Calculated properties

PBE0-D3(BJ) predicts that the gas-phase reaction Sc(nPr)Cl2 → ScCl2 + nPr has an interatomic distance from scandium to the carbon atom of the leaving ligand in the reactant of 2.124 Å, a total Wiberg-Mayer bond order to the leaving ligand of 0.81, a reciprocal of the compliance constant of the bond that breaks of 180 N/m, an atoms-in-molecules (AIM) charge on the leaving ligand in the reactant of -0.49 e and an electronic bond dissociation energy without fragment relaxation of 328 kJ mol⁻¹.
PBE0-D3(BJ) gives the gas-phase reaction Sc(iBu)Cl2 → ScCl2 + iBu an interatomic distance from scandium to the carbon atom of the leaving ligand in the reactant of 2.124 Å, a total Wiberg-Mayer bond order to the leaving ligand of 0.81, a reciprocal of the compliance constant of the bond that breaks of 179 N/m, an atoms-in-molecules (AIM) charge on the leaving ligand in the reactant of -0.49 e and an electronic bond dissociation energy without fragment relaxation of 331 kJ mol⁻¹.